Simulation summary

We ran GGA-PBEsol on the band of the Si-N stretch of NH2 bonded to Si (mixed with the motion of the slab's own bonds; 3 modes per cell) at the reacting site after the step N-H* + Hf(MeCp)2Me(OMe) → N-Hf(MeCp)2(OMe)* + CH4 on β-Si3N4(0001) (NH2: 6.0 nm⁻², NH: 6.0 nm⁻²) (1.5 nm² cell) (remark: such values missed their lab check in r2SCAN+rVV10; the product may have lower forms) and found that its intensity-weighted average harmonic wavenumber is 841 cm^-1.

We ran r2SCAN+rVV10 on a ferroelectric Pca2_1 ZrO2(001) film sandwiched between Ti-terminated TiN(111) electrodes under short-circuit conditions (8 cation planes thick, rock-salt TiN strained to fit the film, abrupt single-domain model, polarization counted from cubic fluorite) (remark: this method missed its lab check; a band edge is near the Fermi level in r2SCAN+rVV10, so carriers may spill into the film; electrons in the film probably pin an interface's barrier; includes any change in the interface's bonding) and found that its change in electron Schottky barrier height on polarization reversal (P away from minus toward the electrode) is 0.58 eV.

When gaseous SiCl2(thf) (name: dichloro(tetrahydrofuran)silicon) is calculated with binary-encounter-Bethe (BEB) theory on G0W0 levels//ωB97X-D3(BJ) (remark: not checked against measurements), the total ionisation cross section σ_ion for 70 eV electrons is 22.9 Å², the total ionisation cross section σ_ion for 100 eV electrons is 22.0 Å², the total ionisation cross section σ_ion for 200 eV electrons is 17.2 Å², the total ionisation cross section σ_ion for 500 eV electrons is 9.93 Å² and the total ionisation cross section σ_ion for 1000 eV electrons is 5.98 Å².

When ScCp3 adsorbed on Al/Sc-terminated Al3Sc(111) precovered with 15.3 Al per nm² (2.03 nm² cell) is calculated with RPBE//rev-vdW-DF2 (remark: the same calculation in rev-vdW-DF2 missed its lab check on clean surfaces; the surface itself rearranges), the energy of adsorption (negative = exothermic) is 0.09 eV and the adsorption energy penalty vs. the clean surface (positive = weaker binding) is 0.31 eV.

When Si on Ga's site next to a vacancy of As in zinc-blende GaAs [F-43m] (charge +1, spin 1/2, about Cs symmetry, nucleus: As with 1 Si at 2.39 Å and 3 Ga at 2.49 Å, 2.39 Å from the atom with the most spin) is calculated with PBEsol on HSE06 geometries (remark: this charge is never the stable one; the isotropic part lacks core polarization; in a test radical the isotropic part was over 25% off the all-electron value), the Fermi contact hyperfine constant of ⁷⁵As is 44.7 MHz and the axial hyperfine interaction parameter b for ⁷⁵As (where A∥ = a + 2b) is 15.4 MHz.

We ran r2SCAN meta-GGA on the Ni_Ru + O_i defect complex in Ru [P63/mmc] (96-site supercell) (remark: not checked against measurements; only an order of magnitude, with no vibrational entropy) and found that its equilibrium log₁₀[c_pair/(c1 c2)] in dilute solution at 100 °C (c1 and c2 for unpaired atoms, all concentrations per host atom) is 10.1 and its equilibrium log₁₀[c_pair/(c1 c2)] in dilute solution at 400 °C (c1 and c2 for unpaired atoms, all concentrations per host atom) is 5.6.

We ran rev-vdW-DF2//r2SCAN+rVV10 on the reaction GeH3SiH3(g) → GeH3* + SiH3* (dissociative adsorption) at the two atoms of one dimer (bare Si and bare Si) on silicon (001)-2x1 passivated with chlorine except at the sites involved (2.36 nm² cell) (remark: not checked against measurements) and found that its binding energy of the reactant to the surface (negative if bound) is -0.81 eV and its final-state energy referenced to the separated reactants is -2.47 eV.

We ran harmonic transition-state theory on RPBE//rev-vdW-DF2 on the reaction Mo(CH2CHCH2)Cp(CO)2* → Mo(CH2CHCH2)(CO)2* + (Cp)* on Mo(321) precovered with 1.8 CH2CHCH2 per nm² (1.67 nm² cell) (remark: the layer rearranges into a higher form than its reference, and a lower one may exist; an adsorbate's ring lies on the surface, and has nearly left its metal; the search may have missed a lower arrangement of the layer; may be too fast, as any rise to the separated fragments isn't counted) and found that its log10 kf(200 °C) in s⁻¹ is 6.0, its log10 kf(300 °C) in s⁻¹ is 7.3 and its log10 kf(400 °C) in s⁻¹ is 8.2.

When the reaction In(CH3)3(g) + H* → In(CH3)2* + CH4(g) (exchange with a surface group; the molecule's C atom bonds to the surface group's H atom, and the rest of the molecule stays on the surface) at a surface N atom on InN(000-1):H (H on three top atoms in four, 1.30 nm² cell) is calculated with transition-state theory on ωB97M-V//r2SCAN+rVV10 (remark: not checked against measurements), the log10 of the gas-surface reaction rate in s⁻¹ per free site at a reactant gas pressure of 1 Torr and 550 °C is 1.9, the log10 of the gas-surface reaction rate in s⁻¹ per free site at a reactant gas pressure of 1 Torr and 700 °C is 1.7, the log₁₀ of the first-order rate constant for reaction from the adsorbed state, in s⁻¹, at 400 °C is 1.7, the log₁₀ of the first-order rate constant for reaction from the adsorbed state, in s⁻¹, at 550 °C is 4.0 and the log₁₀ of the first-order rate constant for reaction from the adsorbed state, in s⁻¹, at 700 °C is 5.5.

When layered hexagonal (held flat) AlN with Ca on 16.7% of the cation sites and Hf on 16.7% of the cation sites (clamped to the wurtzite phase's (0001) plane at +3% biaxial strain, one quasi-random Al32Ca8Hf8N48 cell) is calculated with DFT-LDA (remark: not checked against measurements), the cell length a is 3.376 Å and the unit-cell parameter c is 4.428 Å.

We ran DD-PBE0 on V_O in a-In-Sn-Zn-O (In:Sn:Zn = 1:1:1) (Fermi level at the conduction band minimum, against ½O2) (remark: a learned potential made the glass; not checked against measurements; some of its traps are shallow in r2SCAN, and may ionise in a larger cell) and found that its σ(E_f) over sites, q = 0 is 0.40 eV.

When the reaction Ni(dmap)* → Ni(CH3N(CH3)CH2C(CH3)O)* + H* on Al-terminated Ni2Al3(10-11) (dmap: 1-dimethylamino-2-propoxide) is calculated with harmonic transition-state theory on RPBE//rev-vdW-DF2, the log10 kf(200 °C) in s⁻¹ is -1.5, the log10 kf(300 °C) in s⁻¹ is 1.1, the log10 kf(400 °C) in s⁻¹ is 3.0 and the log10 kb (s⁻¹ per site, unit coverages) at 300 °C is 4.5.